Computed values

Q: What does r2SCAN with semicore states give for an O atom (bonded to 3 Ga at 1.85 to 1.99 Å) in amorphous form of InGaZnO$_4$ (pristine, quenched model 2) (remark: such values missed their lab check; a learned potential made the glass)?
A: The electric quadrupole coupling constant C_Q of the O-17 nucleus is -2.89 MHz.